Simulation summary

compound & space group & case & theory & remark & result & measured \\
\hline
B3 BeSe & - & Si substituting for Be, 1-in-27 replacement & DD-r²SCANH & - & theoretical largest spacing between adjacent energy levels near the Fermi level 1.731 eV; theoretical occupied-unoccupied gap 1.357 eV & undoped BeSe (adamantine, F-43m): band gap 4.3 eV (300 K) \\
Ag$_2$SiS$_3$ & Cc, #9 & - & HSE06 hybrid DFT & - & theoretical largest spacing between adjacent energy levels near the Fermi level 2.499 eV; theoretical occupied-unoccupied gap 2.499 eV & - \\
c-Zr3N4 & I-43d & Ru substituting for Zr, 1 in 12 & HSE06 hybrid DFT & doubtful & theoretical largest spacing between adjacent energy levels near the Fermi level 0.885 eV & undoped Zr3N4 (cubic (c-Zr3N4), I-43d): band gap 1.6 eV \\
strontium ruthenium iron oxide Sr$_2$RuFeO$_6$ & C2/m, #12 & - & M08-SO & - & theoretical largest spacing between adjacent energy levels near the Fermi level 5.023 eV; theoretical occupied-unoccupied gap 5.023 eV; largest on-site spin moment 4.339 μB & - \\